Computed values

At the r2SCAN level, tetragonal Ga5AgS8 (P-42m) shows a shortest Ga–S distance of 2.25 Å and a shortest Ag–S distance of 2.54 Å.
At the r²SCAN+rVV10 level, monoclinic InAgTeSe (Cc) shows a shortest In–Se distance of 2.61 Å, a shortest Ag–Se distance of 2.63 Å and a shortest Ag–Te distance of 2.77 Å.
According to r²SCAN+U+rVV10, monoclinic TiCsI3 (C2/c) has a shortest Ti–I distance of 2.92 Å and a shortest Cs–I distance of 4.09 Å.
At the r²SCAN+U level, LiLa2FeO6 (R-3) shows a shortest Fe–O distance of 1.85 Å, a shortest Li–O distance of 2.02 Å and a shortest La–O distance of 2.46 Å.
According to r2SCAN, BiCuOS (P4/nmm) has a shortest Bi–O distance of 2.31 Å and a shortest Cu–S distance of 2.40 Å.
At the r2SCAN level, CaTi2O4-type magnesium aluminum oxide shows a shortest Al–O distance of 1.84 Å and a shortest Mg–O distance of 2.02 Å.
At the r2SCAN level, Ta8W (I4/mmm) shows a shortest Ta–W distance of 2.80 Å and a closest Ta–Ta contact distance of 2.83 Å.
At the r²SCAN+U level, monoclinic MnH2CPO6 (C2/m) shows a shortest H–O distance of 0.99 Å, a shortest C–O distance of 1.25 Å, a shortest P–O distance of 1.52 Å and a shortest Mn–O distance of 2.15 Å.
At the r2SCAN level, CuAs2O4 (P42/mbc) shows a shortest As–O distance of 1.77 Å and a shortest Cu–O distance of 1.93 Å.
According to r2SCAN, tetragonal Sc5Sb4S (I4/mmm) has a shortest Sc–S distance of 2.62 Å and a shortest Sc–Sb distance of 2.83 Å.
At the r2SCAN level, monoclinic Al2Si2O7 (C2/c) shows a shortest Si–O distance of 1.59 Å and a shortest Al–O distance of 1.74 Å.
According to r²SCAN+U, trigonal Mn2SrF6 (P-31m) has a shortest Mn–F distance of 2.12 Å and a shortest Sr–F distance of 2.44 Å.
At the r2SCAN level, Bi2MgS4 (C2/m) shows a shortest Mg–S distance of 2.53 Å and a shortest Bi–S distance of 2.60 Å.
According to r²SCAN+U+rVV10, trigonal Fe2Cs3Cl9 (P-3m1) has a shortest Fe–Cl distance of 2.29 Å and a shortest Cs–Cl distance of 3.52 Å.
According to r2SCAN, triclinic lithium cadmium borate (LiCdBO3) (P-1) has a shortest B–O distance of 1.37 Å, a shortest Li–O distance of 1.89 Å and a shortest Cd–O distance of 2.19 Å.
At the r2SCAN level, Ba2(NO3)(OH)3 (P-62m) shows a shortest H–O distance of 0.97 Å, a shortest N–O distance of 1.25 Å and a shortest Ba–O distance of 2.79 Å.
At the r²SCAN+U+rVV10 level, triclinic Cr2MgF12 (P-1) shows a shortest Cr–F distance of 1.70 Å and a shortest Mg–F distance of 1.97 Å.
At the r²SCAN+rVV10 level, monoclinic HoO2H2Cl (P21/m) shows a shortest O–H distance of 0.97 Å, a shortest Ho–O distance of 2.30 Å and a shortest H–Cl distance of 2.45 Å.
According to r²SCAN+rVV10, monoclinic MoV2O8 (Cm) has a shortest V–O distance of 1.58 Å and a shortest Mo–O distance of 1.69 Å.
At the r2SCAN level, KLiZnO2 (C2/m) shows a shortest Li–O distance of 1.91 Å, a shortest Zn–O distance of 1.96 Å and a shortest K–O distance of 2.82 Å.
According to r2SCAN, cubic Co21Mn2B6 (Fm-3m) has a shortest Co–B distance of 2.07 Å, a closest Co–Co contact distance of 2.31 Å and a shortest Mn–Co distance of 2.40 Å.
At the r2SCAN level, orthorhombic sodium germanate (Na2GeO3) (Cmc21) shows a shortest Ge–O distance of 1.72 Å and a shortest Na–O distance of 2.29 Å.
According to r2SCAN, Co4MnSe8 (F-43m) has a shortest Co–Se distance of 2.34 Å and a shortest Mn–Se distance of 2.40 Å.
According to r2SCAN, orthorhombic Al2NiYb (Cmcm) has a shortest Ni–Al distance of 2.44 Å and a shortest Yb–Ni distance of 2.76 Å.